{"formula": "Ti4Si2CN", "sg": "P-3m1", "case": "aluminum-on-silicon substitution, 1 of 8 replaced", "xc": "DFT-r2SCAN", "DOS near E_F (about ±0.4 eV) [states/eV per atom]": 0.395}